First-principles data

decomposition of surface-bound MoOCl₂ to surface-bound MoCl₂ and oxygen adatom on Mo(110)
functional: RPBE//rev-vdW-DF2
remark: this method puts whole depositions too far uphill
reaction energy (each species adsorbed separately): -0.85 eV

the reaction CCHCHCC(CHC)CHO* → CCHCCHO* + CCHCHC* on Ru(10-15)
functional: optB88-vdW//rev-vdW-DF2
remark: not checked against measurements
reaction energy (each species adsorbed separately): -0.64 eV